First-principles data

Al<sub>5</sub>Ga<sub>3</sub>As<sub>6</sub>Sb<sub>2</sub> (Cm, #8) was studied in DFT-HSE06, where its energy of mixing from Ga4As3Sb and Al4As3Sb in the Pm structure equals 6.615 meV/atom.